First-principles data

| crystal | case | theory | remark | ¹⁷O quadrupole coupling constant (C_Q) [MHz] |
|---|---|---|---|---|
| InGaZnO4 in a low-density amorphous state at 5.24 g/cm³ | O atom (bonded to 1 In, 1 Ga and 2 Zn; 3.28 Å from the defect) at an O vacancy (charge 0; the missing O was bonded to 1 Ga and 2 Zn; nearest metals Ga at 1.4 Å, Zn at 1.6 Å, Zn at 2.4 Å, Zn at 3.2 Å and In at 3.5 Å) | HSE06 on r²SCAN geometries | such values missed their lab check; a learned potential made the glass | -2.81 |